Computed values

Formula	Case	Theory	Remark	Molecular adsorption energy (negative if bound) [eV]
amorphous SiO2 film surface with an areal OH density of 4.1/nm²	MoOF4 adsorbed on a full inhibitor layer of acetic acid (bound by AcOH + OH* → C2H3O2* + H2O; 3.4 per nm²), less one molecule per cell,, lateral cell area: 1.45 nm²	ωB97M-V//r²SCAN+rVV10	not checked against measurements; one patch of a glass that a learned potential made; the slab has a lower form	-1.06